DFT results

HISS run on trigonal Ba2Li6In [P-3m1] finished: density of states within about 0.2 eV of the Fermi level = 0.409 states/eV per atom